Calculated properties

SrIr2Si2 [I4/mmm], neutral strontium-site vacancy | r²SCAN with the RPA's correction | Sr vacancy formation energy with RPA correction 3.66 eV